Simulation summary

| crystal | space group | functional | result |
|---|---|---|---|
| Pb(HF<sub>2</sub>)<sub>2</sub> | Fddd | r²SCAN | hole mass (along c) 1.4 m_e; hole mass (along a) 3.5 m_e; hole mass (along b) 5.8 m_e |
| ZrNbGa<sub>6</sub> | P4/mmm | r²SCAN | states at the Fermi level per eV per atom of its element (Zr 4d) 0.40; states at the Fermi level per eV per atom of its element (Nb 4d) 0.47; states at the Fermi level per eV per atom of its element (Ga 4s) 0.007; states at the Fermi level per eV per atom of its element (Ga 4p) 0.065 |
| BaWF<sub>5</sub> | C2/c | r2SCAN+U | bulk over shear modulus 3.87; longitudinal sound speed 3.77 km/s; transverse sound speed 1.65 km/s; mean sound speed 1.87 km/s; Debye temperature 206 K; minimum lattice thermal conductivity 0.54 W/(m K) |
| InWO4 | P21/c | r2SCAN+U | sizes of spin moments (with spin-orbit coupling, W) 0.46 μB |